Computed values

At the DFT-HSE06 level, a cadmium-for-magnesium substitution (CdMg) (12-fold site) in Mg₈YAg₄ (No. 12) (sublattice concentration 1/16) (remark: doubtful: it includes the strain energy of another functional's geometry) shows an energy of substitution of -0.2 eV.

At the BEEF-vdW level, a mercury-for-gallium substitution (HgGa) in Pt₃GaO₈ (No. 166) (sublattice concentration 1/4) (remark: doubtful: it includes the strain energy of another functional's geometry) shows an energy of substitution of 5.3 eV.

According to GW (G₀W₀@PBEsol), the (001) surface of Ca2MgO3 (Immm) (19.5 Å film) (remark: doubtful) has a calculated E_gap of 3.7 eV.

According to DFT-r2SCAN, the (100) Cs₂CaI₄ surface (No. 139) (12.1 Å thick) has a calculated E_gap of 4.3 eV.

According to DFT-HSE06, the (101̄0) MgCuP surface (No. 186) (6.8 Å thick) has a calculated smallest direct gap of 1.069 eV.

According to DFT-HSE06, a phosphorus-for-selenium substitution (PSe) (site 2 of 3) in CdZn₅Se₃Te₃ (No. 8) (sublattice concentration 1/9) has a calculated maximum bandgap in the neighbourhood of the Fermi energy of 1.840 eV and a calculated E_gap (HOMO-LUMO) of 0.000 eV.

At the DFT (LDA) level, the (100) surface of MgPb6S7 (C2/m) (12.9 Å film) shows an ionization potential (IP) of 4.8 eV.

At the DFT-r2SCAN level, the (101̄0) Mn₃Ga surface (No. 194) (8.8 Å thick) (remark: not the ground state; doubtful: it includes the strain energy of another functional's geometry) shows a surface energy γ of 1.6 J m⁻².

According to BEEF-vdW, CoPd (P21/m) has a magnetic moment per atom of 1.1 μB/atom. As measured, CoPd (Fm-3m) has a saturation moment per atom of 1.16 μB (extrapolated to 0 K and infinite field, magnetic induction).

At the DFT-PBEsol level, Te substituting for V in zircon-type ScVO4 (I41/amd) (1 in 8) shows a total spin magnetic moment of the cell of 1 μ_B and a largest single-site spin moment (m_max) of 0.154 μ_B.

According to DFT-HSE06, Ba3Cu4Sb4 (P-1) (remark: doubtful) has an electronic DOS in a window of about ±0.4 eV centered on the Fermi energy of 0.127 states/eV per atom.

At the DFT-HSE06 level, Nb substituting for Ti in TiNi2Te3 (P21/m) (1 in 4) (remark: doubtful: it includes the strain energy of another functional's geometry) shows an energy of substitution of 0.4 eV.

At the DFT-HSE06 level, the (110) ordered MgSe₀.₅Te₀.₅ surface (No. 122) (4.4 Å thick) shows a CBM depth below vacuum of 2.9 eV.

At the DFT-r2SCAN level, Bi substituting for Nb in Nb2GaC MAX phase (P63/mmc) (1 in 16) shows an electronic DOS in a window of about ±0.4 eV centered on the Fermi energy of 0.411 states/eV per atom.

According to DFT-r2SCAN, a neutral mercury antisite on the tellurium site (HgTe) (site 4 of 6) in Cd₃HgZn₂Te₆ (No. 156) (36-atom simulation cell, with respect to the elemental phases) (remark: doubtful: it includes the strain energy of another functional's geometry) has a ΔE_f of 3.1 eV.

According to HISS, the (100) Fe₄CoPt₃ surface (No. 139) (9.4 Å thick) (remark: doubtful: the cells may be in different spin or electronic states, so their differences needn't come from the stated change) has a magnetic moment per atom of 2.1 μB/atom.

At the DFT-HSE06 level, Au substituting for Ru in RuO2 (Pa-3) (1 in 16) shows an electronic DOS in a window of about ±0.4 eV centered on the Fermi energy of 0.249 states/eV per atom.

According to DFT-HSE06, a bismuth-for-selenium substitution (BiSe) in Cu₂CdSnS₂Se₂ (No. 42) (sublattice concentration 1/8) has a calculated E_gap (HOMO-LUMO) of 0.000 eV.

According to DFT-r2SCAN, In₂AlBAs₄ (No. 38) has a cell volume per atom of 23 A^3/atom.

At the DFT-r2SCAN level, Rb2MgZnAu2Te4 (C222) shows a formation energy per atom of -0.8 eV/atom.

According to DFT-HSE06, the (010) TiPtSi₂ surface (No. 31) (5.6 Å thick) has a WF of 4.2 eV.

According to PBEsol+SOC, the (110) Fe₃Pt₂Pd surface (No. 123) (7.6 Å thick) has a WF of 4.9 eV.

According to DFT-PBEsol, Ag₂GeS₃ (No. 14) has an average electron effective mass of 0.18 m_e.

According to rVV10, a neutral tellurium antisite on the tin site (TeSn) in SnGeTe₃ (No. 162) (30-atom simulation cell, with respect to the elemental phases) has a ΔE_f of 0.8 eV.